A V_Zn-Al_Zn pair in SeZn (charge -1, atom: Se with 1 Al at 2.35 Å and 2 Zn at 2.44 Å, 2.4 Å from the defect) was studied in r2SCAN, where its net Bader charge on Se in the ground state equals -1.04 e and its change in Se Bader charge relative to the perfect crystal equals -0.24 e.